Q: What does PET-MAD-S 1.6 (machine-learned potential) give for KNaBaSn (No. 216)?
A: The enthalpy of formation is -0.43 eV atom⁻¹.

Task: estimate the rVV10 result for TiNbSe4 (P2/m) (-1% biaxial strain in the (001) plane).
Answer: lowest Γ-point phonon frequency excluding acoustic modes (imaginary reported as negative) 103.1 1/cm

Task: estimate the HSE06 hybrid DFT result for Ni2PtAg3Bi6 (No. 148) (biaxial ε_∥ = -1%, (0001) plane).
Answer: atomic volume 23.0 Å³ per atom

Q: What does mBEEF give for In3NAs2 (No. 156)?
A: The atomic volume is 24.1 Å³ per atom.

Q: What does AM05 give for Au2AgGa2 (No. 164)?
A: The electronic DOS in a window of about ±0.2 eV centered on the Fermi energy is 0.262 states/eV per atom.

Q: What does B1WC give for Mg2Pb5Se2Te5 (No. 160)?
A: The calculated smallest direct gap is 1.197 eV.

Task: estimate the HSE06 hybrid DFT result for CaPbZr2O6 (No. 44).
Answer: mass density 6.448 g cm⁻³, nearest-neighbor distance averaged over all atoms 2.162 Å, lattice parameter a 5.808 Å, unit cell dimension b 8.086 Å, c 5.766 Å and average bond length from Zr to its 6 closest atoms 2.096 Å

Q: What does HSE06 hybrid DFT give for WTiPd4 (No. 123)?
A: The electronic DOS in a window of about ±0.2 eV centered on the Fermi energy is 0.635 states/eV per atom.

Task: estimate the HSE06 hybrid DFT result for VCu2 (Cmcm).
Answer: electronic DOS in a window of about ±0.4 eV centered on the Fermi energy 0.430 states/eV per atom and highest Γ-point phonon frequency of the simulation cell 294.4 1/cm

Task: estimate the WC result for NbPt6Ga (No. 123) (remark: doubtful: it includes the strain energy of another functional's geometry).
Answer: enthalpy of formation -0.59 eV atom⁻¹

Task: estimate the SCAN+rVV10 result for Cu2VTeS3 (No. 8).
Answer: electronic DOS in a window of about ±0.4 eV centered on the Fermi energy 0.425 states/eV per atom and formation energy referenced to the P-42m phases of Cu2VS4 and Cu2VTe4 -17.11 meV/atom

Q: What does BEEF-vdW give for Hf2Zr2VMoNi2 (No. 107)?
A: The electronic DOS in a window of about ±0.4 eV centered on the Fermi energy is 1.025 states/eV per atom, the electron spin polarization in an energy window around E_F is -10.54 % and the maximum local spin moment is 1.448 Bohr magnetons.

Q: What does HSE06+BSE give for gallium niobate (GaNbO4) (No. 12)?
A: The exciton binding energy (lowest direct state) is 1.017 eV, the E_X (lowest bright state) is 4.676 eV and the n(589 nm) with excitonic effects is 2.153.

Task: estimate the PET-MAD-S 1.6 (machine-learned potential) result for CuGaSTe (No. 24).
Answer: atomic volume 22.7 Å³ per atom

Task: estimate the GGA-PBEsol result for PbGe4SiN8 (No. 160) (remark: doubtful: two programs disagree under PBEsol).
Answer: enthalpy of formation 0.08 eV atom⁻¹

Task: estimate the HSEsol result for ZnInAl3 (No. 8).
Answer: calculated bandgap energy 0.00 eV